Computed values

| compound | case | theory | remark | energy gain per atom on clustering of isolated adatoms (positive if clustering is favorable) [eV] | energy released per atom on forming the adsorbed cluster from free gas-phase atoms (positive if exothermic) [eV] | energy required to break up into separate 4- and 2-atom clusters on the surface [eV] |
|---|---|---|---|---|---|---|
| 6-atom In cluster on the bare, p(2×2)-reconstructed Si(100) surface with buckled dimers | lowest-energy geometry found, no chemical reaction with the support | HSE06+D3(BJ)//r²SCAN+rVV10 | the same calculation in r2SCAN+rVV10 missed its lab check; the flat form isn't level | 0.41 | 3.09 | 0.39 |